DFT results

intermetallic SrIrGa [P4/nmm] was studied in r²SCAN, where its L* (CIELAB colour) equals 75, its color coordinate a* equals 1, its CIELAB yellow-blue coordinate b* equals 11 and its CIE 1976 a,b chroma equals 11.